formula  symmetry  case  method  result
(112) Co5Nb surface  P4/mmm  -  DFT (r2SCAN)  surface energy per unit area 2.64 J m⁻²
Ni2Cu3Al3  R-3m  -  hybrid DFT (HSE06)  calculated E_gap 0.00 eV
HeP8Y8  F-43m  without spin polarization  DFT (r2SCAN)  volume 22.0 Å³/atom
AsHf3N3  P-31m  -  DFT (r2SCAN)  volume 15.9 Å³/atom